compound	space group	system	theory	remark	result
gas-phase reaction TaH5 + H2O → TaH4(OH) + H2	-	-	PBE0-D3(BJ)	-	imaginary frequency of the transition state (absolute value) 1183 1/cm; length of the O-H bond being cleaved at the first-order saddle point 1.231 Å; length of the Ta-H bond being cleaved at the first-order saddle point 1.894 Å; forming H-H bond length in the transition state 1.027 Å; Ta···O separation in the TS structure for the nascent bond 2.114 Å
amorphous In-Zn mixed oxide with a molar In-to-Zn ratio of 1:5	-	Zn atom (bonded to 3 O and 1 H; to 4 O without the defect; 1.75 Å from the defect) at an O vacancy holding one H (charge +1; as H on metal; the missing O was bonded to 4 Zn; nearest metals Zn at 1.8 Å, Zn at 1.8 Å, Zn at 2.4 Å, Zn at 2.9 Å and Zn at 3.1 Å)	r2SCAN	such values missed their lab check; a learned potential made the glass	C_Q(⁶⁷Zn) 11.1 MHz; electric field gradient asymmetry parameter 0.73
hcp Ru(0001) / 7.1 C atoms per nm² / fcc Rh(111) junction	-	bottom layer first, strain at most 0.3%, close-packed rows parallel	r2SCAN	this method missed its lab check; an idealized interface; it has moments that may be an artifact; a lower structure may exist	smallest work of separation among the possible fracture planes 3.72 J/m²
gas-phase dissociation Si(OEt)4⁺ → Si(OEt)3 + OEt⁺ (rearranged)	-	-	ωB97M-V//ωB97X-D3(BJ)	not checked against measurements	0 K dissociation energy 2.34 eV
α-cristobalite SiO2(101) with 4.9 single silanols per nm²	-	etch step (*O)3Si(OH) + H2O(g) → (*O)2Si(OH)2 + *OH (H2O breaking the Si-O back bond, with a neighbouring group of the surface as the proton's relay), 1.63 nm² cell	HSE06-D3(BJ)//r²SCAN+rVV10 with a ωB97M-V cluster correction	not checked against measurements	reactant adsorption energy (negative if bound) -0.70 eV; product energy relative to the separated reactants 0.60 eV
4H-CSi	-	fluorine–vacancy complex (F_C–Vac_Si), on the hexagonal site of C and the quasi-cubic site of Si, magnetic moment 0 μB at charge -1 and 1 μB at charge -2, metastable configuration at charge -2	HISS	this method missed its lab check	(-1/-2) thermodynamic transition level above the valence band edge 3.09 eV; (-1/-2) thermodynamic transition level below the conduction band edge 0.59 eV
AlN(10-10) surface with each top-layer Al capped by one NH2 and each top-layer N by one H	-	band of the antisymmetric N-H stretch of NH2 bonded to Al and Hf (one mode per cell) at the reacting site after the step N-H* + HfCl4 → N-HfCl3* + HCl, lateral cell size 0.9 nm²	rev-vdW-DF2	the product may have lower forms	harmonic vibrational wavenumber ν̃ 3372 1/cm
alpha-Al2O3	R-3c	vacancy of O, net spin 1 μB at charge -1 and 0 μB at charge -2	HISS	one charge is never the lowest (negative U); such values missed their lab check	emission bandwidth at 0 K for hole capture by a center of charge -2 0.73 eV
N adatom on Cu(111)	-	2.0 N/nm², most stable site	rev-vdW-DF2	-	h_N above the clean-surface top atomic plane 1.11 Å; N–Cu nearest-neighbour distance 1.84 Å; N Bader charge -0.85 e
Cu(111) (bare) vs. AlN(0001) (top Al atoms: 75% NH2, 25% NH3)	-	initial uptake of HfCl4 with no inhibitor, precursor pressure at the surface 10 Pa	transition-state theory on rev-vdW-DF2//r²SCAN+rVV10 (no better than guessing on published processes)	this method missed its lab check on sticking probabilities; first steps on ideal surfaces, not a film's selectivity; the limits are for a further step that takes 1 s or no time; this approach missed its lab check on selectivity	lower limit of log10 r_uptake(Cu(111)) − log10 r_uptake(AlN) at 150 °C -8.0; lower limit of log10 r_uptake(Cu(111)) − log10 r_uptake(AlN) at 250 °C -8.6; lower limit of log10 r_uptake(Cu(111)) − log10 r_uptake(AlN) at 350 °C -8.9; upper bound on log10 of the uptake-rate ratio, Cu(111) to AlN, at 150 °C 0.8; upper bound on log10 of the uptake-rate ratio, Cu(111) to AlN, at 250 °C 1.6; upper bound on log10 of the uptake-rate ratio, Cu(111) to AlN, at 350 °C 2.1
second transition state for cleavage of the Si–O bond in the SiO2 cluster model Si(OH)3-OSiH3 by HF2⁻ in water	-	no further explicit waters, etchant at 1 mol/L, associative path; at this point: Si-O breaks and H transfer	ωB97M-V/SMD//B3LYP-D4	-	Wiberg bond index of the Si–O bond to the leaving group 0.27; net atomic charge of the silicon centre from intrinsic atomic orbitals 1.94 e; IAO atomic charge on the departing O atom -0.95 e
a-InGaZnO4 (cooling rate 3 K/ps)	-	O atom (bonded to 1 In, 2 Ga and 1 Zn; to 1 In and 2 Ga without the defect; 2.45 Å from the defect) at interstitial H (charge -1; as H on metal; nearest metals In at 1.8 Å, Ga at 2.1 Å, Ga at 2.6 Å, Ga at 2.8 Å and Ga at 2.8 Å)	HSE06 on r²SCAN geometries	such values missed their lab check; a learned potential made the glass; usually not the lowest form at this charge; includes a lasting rearrangement of the glass	electric quadrupole coupling constant C_Q of the O-17 nucleus 2.99 MHz
the gas-phase reaction CpH → Cp + H	-	-	ωB97M(2)//PBE0-D3(BJ)	-	enthalpy of reaction at 298 K 345.8 kJ/mol
Mo(C2H5)F4 on the (110) surface of molybdenum	-	-	rev-vdW-DF2	this method missed its lab check; some starts fell apart, so it may be short-lived	formation energy referenced to solid Mo and gas-phase CH4, HF and H2 -2.81 eV
cubic O3Y2	-	yttrium vacancy defect, charge +2, spin 3/2, on the Y site with 6 O at a mean 2.28 Å, about C2 symmetry, nucleus: O with 4 Y at 2.28 to 2.31 Å, 6.05 Å from the atom with the most spin, mean of 2 alike	r²SCAN on HSE06 geometries	the state is in doubt; the ground state is unsure; in a test radical the isotropic part was over 25% off the all-electron value	isotropic hyperfine parameter a for ¹⁷O -1.52 MHz; ¹⁷O anisotropic hfi parameter (A∥ − a)/2 -1.39 MHz
GeTeZr	P4/nmm	r²SCAN geometry	PBEsol + Boltzmann transport with a constant mean free path	the same calculation in r2SCAN missed its lab check; so anisotropic that a polycrystal's value can lie far from the mean	Hall carrier concentration nH at 295 K (from the magnitude of the mean RH) 0.463 ×10²² cm⁻³; ratio of Hall mobility to mean free path (in nm) at 295 K 4.28 cm² V⁻¹ s⁻¹